Calculations on B$_2$MgO$_5$Sr (001) [P2$_1$/c] (top layer O, then Sr) with r²SCAN yield a perpendicular relaxation of the outermost oxygen atoms away from the slab's central plane of -0.02 angstrom. Calculations on Ag$_3$RbTe$_2$ (001) [C2/m] (top layer Rb, then Te) with r2SCAN+rVV10 yield a perpendicular relaxation of the outermost rubidium atoms away from the slab's central plane of -0.42 angstrom. With r2SCAN+rVV10, we obtain for the (011) surface of zinc hexafluoroantimonate (ZnSb$_2$F$_{12}$) [P-1] (top layer F, then F and F) a perpendicular relaxation of the outermost fluorine atoms away from the slab's central plane of 1.36 angstrom. Calculations on B$_3$CrNi (100) [Cmcm] (top layer B3CrNi, then B3CrNi) with r²SCAN yield a perpendicular relaxation of the outermost chromium atoms away from the slab's central plane of -0.02 angstrom and a perpendicular relaxation of the outermost nickel atoms away from the slab's central plane of -0.24 angstrom. Calculations on the (10-12) face of Cr1 La1 O6 Te1 [P-31c, no. 163] (terminated by 2 O, with 2 O and CrTe beneath) with r2SCAN+U yield a perpendicular relaxation of the outermost oxygen atoms away from the slab's central plane of -0.02 angstrom. With r2SCAN+rVV10, we obtain for Sc$_5$Te$_4$ (110) [I4/m] (top layer Te, then Sc) a perpendicular relaxation of the outermost tellurium atoms away from the slab's central plane of -0.04 angstrom. Calculations on the (10-10) surface of divanadium carbide (V$_2$C) [P-3m1] (top layer V, then C) with r²SCAN yield a perpendicular relaxation of the outermost vanadium atoms away from the slab's central plane of -0.27 angstrom. Calculations on the (011) surface of barium tellurite (BaTeO$_3$) [P2$_1$/m] (top layer Te, then O) with r²SCAN yield a perpendicular relaxation of the outermost tellurium atoms away from the slab's central plane of 0.38 angstrom.